DFT results

a-InGaZnO4 at a low density of 5.24 g/cm³, In atom (neighbours O at 2.04, 2.11, 2.16 and 2.51 Å; nearest metal Zn at 3.05 Å; 1.94 Å from the defect) with the most spin in its sphere at an O vacancy with one H 4.1 Å away (charge 0; as H on metal; the missing O was bonded to 2 In and 1 Zn; the metals nearest to the vacant site are In at 1.8 Å, In at 1.9 Å, Zn at 2.2 Å, Zn at 2.5 Å and In at 3.5 Å) by r2SCAN (remark: a learned potential made the glass; this form is never the stable one in HSE06) -> net s spin on the atom (in its PAW sphere) 0.086 electrons, net p spin on the atom (in its PAW sphere) 0.063 electrons, net d spin on the atom (in its PAW sphere) 0.010 electrons